Computed values

Crystal; Symmetry; System; Method; Remark; Result; experiment
tin monoxide; Pmn21, No. 31; -2% uniaxial strain along [001]; PBE+D3(BJ); doubtful; lattice parameter c 3.834 Å; -
Al2BiLaO6; I-42m, No. 121; -0.75% uniaxial strain along [100]; r²SCAN; -; "lattice parameter c 7.639 Å; theoretical density 7.686 g cm⁻³; average nearest-neighbor distance 2.017 Å; minimum first-shell distance around La 2.513 Å; longest center-to-vertex distance in the La coordination polyhedron 2.860 Å; average lateral strain 0.179 %"; -
InO6ScY2; R3, No. 146; -1% biaxial strain in the (10-10) plane; GGA-PBEsol; -; "lattice parameter c 14.39 Å; theoretical density 5.560 g cm⁻³; average nearest-neighbor distance 2.114 Å; minimum first-shell distance around In 2.120 Å; longest center-to-vertex distance in the In coordination polyhedron 2.269 Å; out-of-plane strain normal to (10-10) 0.911 %"; -
GeH; P-3m1; -; r²SCAN+rVV10; doubtful: two programs disagree under rev-vdW-DF2; lattice parameter c 4.882 Å; -
W2MoCrN4; P3m1; -1% biaxial strain in the (10-10) plane; GGA-PBE; doubtful; "lattice parameter c 11.06 Å; theoretical density 12.30 g cm⁻³; average nearest-neighbor distance 2.119 Å; minimum first-shell distance around Cr 2.043 Å; longest center-to-vertex distance in the Cr coordination polyhedron 2.122 Å; out-of-plane strain normal to (10-10) 0.668 %"; -
CdS; P63mc; +1% biaxial strain in the (10-10) plane; GGA-PBE; -; "lattice parameter c 13.82 Å; theoretical density 4.552 g cm⁻³; average nearest-neighbor distance 2.572 Å; minimum first-shell distance around Cd 2.572 Å; longest center-to-vertex distance in the Cd coordination polyhedron 2.583 Å; out-of-plane strain normal to (10-10) -1.027 %"; unstrained CdS (phase not stated): density = 4.82 g/cm³ (single crystal, hexagonal, class 6mm)
Al5Rh2; P63/mmc, No. 194; +1.5% biaxial strain in the (10-10) plane; GGA-PBEsol; -; "lattice parameter c 7.947 Å; theoretical density 5.274 g cm⁻³; average nearest-neighbor distance 2.468 Å; minimum first-shell distance around Al 2.440 Å; longest center-to-vertex distance in the Al coordination polyhedron 3.122 Å; out-of-plane strain normal to (10-10) -1.022 %"; unstrained Al5Rh2 (D8_11, P63/mmc): a = 7.893, c = 7.854 Å
CaMgNH; I41md; -1.5% biaxial strain in the (100) plane; GGA-PBE; -; "lattice parameter c 9.967 Å; theoretical density 2.484 g cm⁻³; average nearest-neighbor distance 2.201 Å; minimum first-shell distance around Ca 2.287 Å; longest center-to-vertex distance in the Ca coordination polyhedron 2.657 Å; out-of-plane strain normal to (100) 0.693 %"; -